Calculated properties

crystal, symmetry, system, method, remark, result
W3MoS8, P-6m2, -, GFN1-xTB (tight binding), doubtful: it relaxed to a cell whose proportions differ from the given one's by over 8%, incompressibility 61 GPa
La2Ni5Ga5, "Amm2, #38", -, DFT-PBE, -, cell length a 5.209 Å; cell parameter along the b axis 9.702 Å; length of lattice vector c 8.050 Å
Pt2AuAg, "Pmm2, #25", -, EAM (force field), -, incompressibility 205 GPa
trigonal Te, P3121, +0.75% shear strain between [1-100] and [11-20], r2SCAN+D4, -, energy relative to the unstrained structure 0.065 meV/atom; shear component of the stress tensor 0.082 GPa